Q: What does r²SCAN+U give for orthorhombic Cs2KPuBr5 in Cmc21, no. 36?
A: The band centre from the valence band top (filled shells, Pu 5f) is -0.40 eV, the electrons per atom (filled shells, Br 4p) is 5.6 and the band centre from the valence band top (filled shells, Br 4p) is -4.72 eV.

Task: estimate the r²SCAN+rVV10 result for K2Sn3I8 in C2/m.
Answer: band centre from the valence band top (filled shells, I 5p) -1.86 eV

Q: What does r²SCAN+rVV10 give for monoclinic RhPaTe2 in P21/m, no. 11?
A: The band centre from the valence band top (filled shells, Te 5s) is -11.14 eV, the electrons per atom (filled shells, Te 5p) is 4.1 and the band centre from the valence band top (filled shells, Te 5p) is -2.69 eV.

Task: estimate the r²SCAN+rVV10 result for orthorhombic Cs2Pt3USe6 in Fmmm, no. 69.
Answer: band centre from the valence band top (filled shells, U 5f) -0.72 eV, electrons per atom (filled shells, Se 4p) 4.5 and band centre from the valence band top (filled shells, Se 4p) -3.23 eV

Q: What does r2SCAN give for Na2Cu2ThS4 in C2/m?
A: The band centre from the valence band top (filled shells, S 3p) is -3.30 eV.

Task: estimate the r²SCAN+rVV10 result for tetragonal Tl2MnGeSe4 in I-42m, no. 121.
Answer: band centre from the valence band top (filled shells, Ge 4s) -9.58 eV, electrons per atom (filled shells, Ge 4p) 2.3, electrons per atom (filled shells, Se 4p) 4.6 and band centre from the valence band top (filled shells, Se 4p) -2.41 eV

Q: What does r²SCAN+rVV10 give for indium(III) antimonide?
A: The band centre from the valence band top (filled shells, Sb 5p) is -2.54 eV.

Task: estimate the r²SCAN+rVV10 result for trigonal CsAgTiCl6 in P312, no. 149.
Answer: band centre from the valence band top (filled shells, Cl 3p) -2.63 eV

Task: estimate the r²SCAN+rVV10 result for triclinic RbNbH2Cl8 in P-1, no. 2.
Answer: band centre from the valence band top (filled shells, Cl 3p) -1.48 eV

Q: What does r²SCAN+U give for monoclinic Cs2PuI4Br2 in C2/m, no. 12?
A: The band centre from the valence band top (filled shells, I 5p) is -1.05 eV, the electrons per atom (filled shells, Br 4p) is 5.4 and the band centre from the valence band top (filled shells, Br 4p) is -1.66 eV.

Q: What does r²SCAN+rVV10 give for monoclinic LaAgSe2 in P21/c, no. 14?
A: The band centre from the valence band top (filled shells, Se 4p) is -2.41 eV.

Task: estimate the r²SCAN+rVV10 result for monoclinic BaPbSn2Se4 in P2/m, no. 10.
Answer: band centre from the valence band top (filled shells, Sn 5s) -5.68 eV, electrons per atom (filled shells, Sn 5p) 1.7, electrons per atom (filled shells, Se 4p) 4.8 and band centre from the valence band top (filled shells, Se 4p) -2.55 eV

Task: estimate the r²SCAN+rVV10 result for RbPuGeTe3 in P21/m.
Answer: band centre from the valence band top (filled shells, Ge 4s) -7.65 eV, electrons per atom (filled shells, Ge 4p) 2.3, electrons per atom (filled shells, Te 5s) 1.7, band centre from the valence band top (filled shells, Te 5s) -10.66 eV, electrons per atom (filled shells, Te 5p) 4.4 and band centre from the valence band top (filled shells, Te 5p) -2.12 eV

Q: What does r²SCAN+rVV10 give for CsIn2I3 in C2/c?
A: The band centre from the valence band top (filled shells, I 5p) is -2.08 eV.

Task: estimate the r2SCAN result for Ag2GaSbS4 in Pmn21.
Answer: band centre from the valence band top (filled shells, Sb 5s) -8.43 eV, electrons per atom (filled shells, Sb 5p) 2.4, electrons per atom (filled shells, S 3p) 4.7 and band centre from the valence band top (filled shells, S 3p) -2.88 eV

Q: What does r²SCAN+rVV10 give for rhombohedral CsEr6CI12 in R-3, no. 148?
A: The band centre from the valence band top (filled shells, I 5p) is -3.69 eV.

Task: estimate the r²SCAN+rVV10 result for KCaGeCl5 in C2/c.
Answer: band centre from the valence band top (filled shells, Cl 3p) -2.28 eV

Q: What does r²SCAN+rVV10 give for trigonal AgUBr6 in P-31m, no. 162?
A: The band centre from the valence band top (filled shells, Br 4p) is -2.09 eV.

Task: estimate the r²SCAN+rVV10 result for trigonal Rb2Y2Te3S in P3m1, no. 156.
Answer: band centre from the valence band top (filled shells, Te 5p) -1.78 eV, electrons per atom (filled shells, S 3p) 5.0 and band centre from the valence band top (filled shells, S 3p) -2.72 eV

Q: What does r²SCAN+rVV10 give for trigonal PaZrI6 in P-31m, no. 162?
A: The band centre from the valence band top (filled shells, I 5p) is -3.73 eV.

Task: estimate the r2SCAN result for monoclinic K2Li2NpS4 in C2/m, no. 12.
Answer: band centre from the valence band top (filled shells, S 3p) -1.99 eV

Q: What does r2SCAN give for Sr2Cu2NpS5 in C2/m?
A: The band centre from the valence band top (filled shells, S 3p) is -3.09 eV.

Task: estimate the r²SCAN+rVV10 result for orthorhombic Rb2TaNiSe4 in Fddd, no. 70.
Answer: band centre from the valence band top (filled shells, Se 4p) -2.91 eV

Task: estimate the r²SCAN+rVV10 result for orthorhombic Ag8GeTe6 in Pmn21, no. 31.
Answer: band centre from the valence band top (filled shells, Te 5s) -11.35 eV, electrons per atom (filled shells, Te 5p) 4.6 and band centre from the valence band top (filled shells, Te 5p) -2.84 eV